Simulation summary

Calculations on Sn3WO6 (space group C2/c, no. 15) with r2SCAN yield a net magnetic moment μ of 0.00 μB/atom.